Calculated properties

| compound | space group | functional | computed smallest direct gap [eV] | hole mass (harmonic mean over directions) [m_e] |
|---|---|---|---|---|
| InBi3STe5 | Cm | HSE06 hybrid DFT | 1.460 | 0.686 |